Simulation summary

amorphous Y<sub>2</sub>O<sub>3</sub> network, reaction Y-O + H2O → Y-OH + H-O of one molecule with one Y-O bond, attack at the Y of one YO5 unit, on a typical 2.49 Å bond whose leaving O is shared by 4 Y at 102°, 114° and 115° to it; PBE0-D3(BJ) on r2SCAN+rVV10 geometries (remark: a learned potential made the glass); calculated E<sub>g</sub> (Γ point, unreacted cell without the molecule) 5.94 eV